compound	case	functional	remark	result
gas-phase reaction Ir(Me-amd)(cod) → Ir(cod) + Me-amd	Me-amd: N,N'-dimethylacetamidinato, cod: 1,5-cyclooctadiene	PBE0-D3(BJ)	not checked against measurements	bond dissociation enthalpy at 298 K 449.1 kJ/mol; reaction entropy at 298 K and 1 bar 201 J/(mol K)
the reaction Al(iPr-amd)* → Al* + iPr-amd* on Al/Co-terminated CoAl(110)	iPr-amd: N,N'-diisopropylacetamidinate	optB88-vdW//rev-vdW-DF2	this method puts whole depositions too far uphill	reaction energy (each species adsorbed separately) 1.03 eV
α-cristobalite SiO2(101) with 4.9 single silanols per nm²	Si atom (in C5H15N2Si; bonded to 2 N and C, and to O of the surface) of the adsorbed product of the step O-H* + SiMe2(NMe2)2 → O-SiMe(NMe2)2* + CH4, coverage 0.61 per nm²	r²SCAN on r²SCAN+rVV10 geometries	the product may have lower forms	Bader charge of Si (ground state) 3.04 e; Bader charge of Si (with the core hole, counting its charge) 2.84 e; adsorbate's gain of Bader electrons with the core hole (which overstates the charge transfer) 0.20
amorphous phase of InGaZnO₄ (270 K/ps quench)	O atom (bonded to 1 In, 1 Ga and 1 Zn at 1.84 to 2.15 Å), defect-free, quenched sample 8	r²SCAN with semicore states	such values missed their lab check; a learned potential made the glass	quadrupole coupling C_Q of ¹⁷O 4.91 MHz